Simulation summary

compound  system  theory  remark  Y 3d5/2 core-level binding energy (CLBE, from the surface's pre-adsorption vacuum level, aligned to one measured peak) [eV]
Y2O3(111) (bixbyite, clean surface)  surface Y atom (bonded to 5 O, and to O of the adsorbate; 1.0 Å below the adsorbate-free surface's top heavy atom; one of 3 alike) beside reacted acetic acid (split into C2H3O2 (on Y) and H (on O)), surface coverage 0.52 nm⁻²  PBEsol ΔSCF on r²SCAN+rVV10 geometries  its lab check passed, but had no case like this; its calibration, in a metal, may not carry over; other products may be lower; less sure for a transition metal in a compound  160.94